## HgBr<sub>2</sub> in #166
r²SCAN results
heat of formation: -0.5 eV/atom
experimental value: HgBr2 (Cmc21): formation enthalpy -170.7 kJ/mol (298 K)

## Na4ZnPCl3 in P63/mmc, gap: HSE06, wavelength: 589, thickness: 500
r²SCAN results
calculated Kane energy at the minimum direct band gap: 5.48 eV

## ZnIrTa in #63
PBEsol results
logarithmic average phonon frequency ω<sub>log</sub>: 11.1 meV
λ<sub>L</sub> (clean limit): 57 nm
clean-limit coherence length: 116 nm
superconducting gap variation over the Fermi surface: 102 %
λ<sub>ep</sub>⟨(ħω)²⟩: 127 meV²
superconducting thermodynamic critical field B<sub>c</sub> at T = 0 K: 38 mT

## HgRb<sub>2</sub>O<sub>2</sub> in #166
r²SCAN results
ρ: 4.47 g/cm³
ΔE vs. competing phases: 56 meV/atom

## Ag<sub>3</sub>Mg<sub>5</sub>Sb in #193
r²SCAN results
solar absorptance of a flat surface: 19 %
LSPR quality factor −ε′/ε″ (λ = 300 nm): 2.17
R(300 nm): 74 %
daylight transmittance at a film thickness of 10 nm: 19 %
reflectivity difference ΔR between polarisations at λ = 300 nm: 11 points
plasma frequency anisotropy ω<sub>p</sub>,mid/ω<sub>p</sub>,max along the principal axes: 0.69

## SrBa<sub>2</sub>Si in #129
r²SCAN results
cell volume per atom: 44 Å^3/atom

## Cs2SeF6 in Fm-3m
r2SCAN+rVV10 results
ω<sub>max</sub>(Γ) without LO-TO splitting: 522 cm-1
Raman shift of the strongest line from 120 to 400 cm⁻¹: 223 cm-1
Raman efficiency of the most intense line between 120 and 400 cm⁻¹: 75.2 10⁻⁹ per cm and steradian
differential Raman cross-section per unit volume summed over all non-LO lines between 120 and 400 cm⁻¹: 113.3 10⁻⁹ per cm and steradian
peak area of the strongest Raman mode in the 120–400 cm⁻¹ region normalized to the area of the entire spectrum: 35 %

## V<sub>2</sub>ZrO<sub>6</sub>Cl<sub>2</sub> in #164
HSE06 results
calculated E<sub>g</sub> (direct): 3.88 eV

## PtBaGeH in #156
r²SCAN results
maximum atomic magnetic moment μ<sub>max</sub>: 0.06 μ_B
net magnetization: 0.04 T
absolute spin polarisation at the Fermi level: 28 %
energetic preference for ferromagnetism over the lowest-lying alternative ordering: 6 meV per magnetic atom

## Ir<sub>3</sub>Fe in #221
r2SCAN, from the Fermi surface results
direction-averaged plasma frequency: 5.01 eV

## CdBaC<sub>8</sub> in #47
r²SCAN results
cell volume per atom: 13 Å^3/atom

## ScBiN<sub>2</sub> in #166
derived from perturbation theory for the dielectric response (r2SCAN) results
highest principal index of refraction: 3.51
max. principal BEC of Sc: 4.17 e

## MnNaSb in #129
r²SCAN results
cell volume per atom: 25 Å^3/atom

## Y<sub>2</sub>SeI<sub>2</sub> in #164
r2SCAN+rVV10 results
solar absorptance of a flat surface: 55 %
LSPR quality factor −ε′/ε″ (λ = 633 nm): 0.00
R(633 nm): 33 %
daylight transmittance at a film thickness of 10 nm: 54 %
reflectivity difference ΔR between polarisations at λ = 633 nm: 13 points

## ZnNiCaGe<sub>2</sub> in #119
PBEsol results
electron-phonon resistivity at 300 K: 17 uOhm cm

## Ac3TiBi5 in P63/mcm
r2SCAN+rVV10 results
net magnetic moment μ: 0.0 μ_B/atom

## SnYb<sub>2</sub>Ge<sub>2</sub> in #127
r²SCAN results
r2SCAN plasma frequency: 2.82 eV
300 K resistivity of 8-nm-wide square nanowires calculated with the r²SCAN functional: 59.0 uOhm cm
ρ<sub>ph</sub>(77 K) from Ziman's formula with r2SCAN: 8.42 uOhm cm
phonon-limited temperature coefficient of resistivity α (r2SCAN, 300 K): 0.346 % per K
r2SCAN Drude scattering time τ at room temperature: 14.9 fs
ρ<sub>max</sub>/ρ<sub>min</sub> over crystal directions: 1.27

## DyPd2In in Fm-3m
r²SCAN results
ρ: 10.63 g/cm³
ΔE vs. competing phases: 6 meV/atom
density of states at the Fermi level: 0.48 per eV per atom

## Pb<sub>2</sub>Cs<sub>3</sub>I<sub>2</sub>Br<sub>5</sub> in #139
r2SCAN+rVV10 results
ρ: 4.65 g/cm³
ΔE vs. competing phases: 18 meV/atom
cohesive energy: 3.06 eV/atom

## SnRh<sub>2</sub>Dy in #225
r²SCAN results
heat of formation: -0.8 eV/atom

## BeSi<sub>2</sub>As<sub>2</sub> in #141
PET-OMat, Reuss's bound at 300 K (on a structure that the potential relaxed and DFT didn't) results
MLIP-predicted bulk modulus (Reuss average) at room temperature: 74 GPa

## AlRbCl<sub>4</sub> in #88
r2SCAN+rVV10 results
net magnetic moment μ: 0.0 μ_B/atom

## NiMoP<sub>2</sub> in #194
PBEsol results
ħω_p (minimum over directions): 3.54 eV
largest principal plasma frequency: 3.68 eV
root-mean-square Fermi speed ⟨v_F²⟩^(1/2): 4.86 10⁵ m/s
ρλ: 19.1 10⁻¹⁶ Ω m²
resistivity–mean free path product along the most favorable axis: 18.8 10⁻¹⁶ Ω m²
resistivity–mean free path product along the least favorable axis: 19.2 10⁻¹⁶ Ω m²

## Ni<sub>2</sub>B in #140
r2SCAN, from the Fermi surface results
direction-averaged plasma frequency: 5.08 eV

## PdK<sub>2</sub>H<sub>4</sub> in #139
HSE06 results
calculated E<sub>g</sub> (direct): 3.92 eV

## K<sub>2</sub>GeTe<sub>3</sub> in #12
r2SCAN+rVV10 results
cell volume per atom: 38 Å^3/atom

## Zn<sub>2</sub>AuIr<sub>3</sub>Sc<sub>2</sub> in #123, nonmagnetic calculation
r²SCAN results
ρ: 13.30 g/cm³
cohesive energy: 5.17 eV/atom
density of states at the Fermi level: 0.219 per eV per atom

## Ga<sub>2</sub>La in #191
r²SCAN results
ω<sub>log</sub> (r2SCAN): 8.8 meV
r2SCAN London penetration depth λ<sub>L</sub> in the clean limit: 67 nm
coherence length ξ of the defect-free superconductor calculated with the r2SCAN functional: 169 nm
r2SCAN superconducting gap anisotropy on the Fermi surface: 45 %
λ⟨ω²⟩ (r2SCAN): 87 meV²

## CaCN<sub>2</sub> in #140
r²SCAN results
net magnetic moment μ: 0.0 μ_B/atom

## Ge<sub>2</sub>I<sub>3</sub>Br in #166, start: r²SCAN
GW (G0W0 from r2SCAN) results
calculated energy gap: 2.8 eV

## Li2Pt2H3 in Pmmm
r²SCAN results
300 K resistivity of 8-nm-wide square nanowires calculated with the r²SCAN functional: 5.8 uOhm cm

## Pd<sub>5</sub>LiP in #123
r²SCAN results
cell volume per atom: 15 Å^3/atom